Simulation summary

Within r2SCAN, AlB2-type TiB₂ (spin-restricted) is found to have a formation enthalpy of -1.11 eV per atom. Experiment gives TiB2 (AlB2 type, P6/mmm) a formation enthalpy of -323.84 kJ/mol (298 K). Within r²SCAN+rVV10, La₄Bi₂O [I4/mmm, No. 139] is found to have a volume of 29.7 Å^3/atom. Within r²SCAN+rVV10, W(N₃)₆ [P3̄, No. 147] is found to have a bulk modulus K of 12 GPa. Within r2SCAN, Nb₆OsPt [Pm3̄, No. 200] is found to have an average vacancy-set energy of 3.41 eV. Within r²SCAN+rVV10, interstitial F in Zn2TeSe [P-4m2] is found to have a relaxation volume Ω_rel of an interstitial fluorine atom of 2.3 Å³ and a Δμ_tot of the cell upon incorporation of a single F atom of 0.00 μB. Within r2SCAN, the (320) pyrite-type SnN₂ surface is found to have a specific surface energy of 1.81 J m⁻². Within r²SCANh, Hg₂AuAlSe₄ [I4̄2m, No. 121] is found to have a volume of 26.6 Å^3/atom. the (101̄1) Nb₂AuAl₃ surface [P6₃/mmc, No. 194] was studied in r2SCAN, where its specific surface energy equals 2.10 J m⁻². Interstitial Al in Ca2GdO3 [P-3m1] was studied in r2SCAN, where its intercalation voltage for one added Al atom equals -1.34 V, its relaxation volume Ω_rel of an interstitial aluminum atom equals 137.5 Å³ and its Δμ_tot of the cell upon incorporation of a single Al atom equals 0.99 μB. Within r2SCAN, ordered Hg₀.₂₅Zn₀.₇₅O [Pmn2₁, No. 31] is found to have a bulk modulus K of 134 GPa. the (110) orthorhombic Cu₃AsS₄ surface was studied in the study of adsorption in HSE06 (starting from r²SCAN's structures) (remark: at this coverage), where its HSE06 ΔE_ads(H) equals 0.39 eV. Within r2SCAN, ErAlGeO₅ [Pbam, No. 55] is found to have a volume of 10.4 Å^3/atom.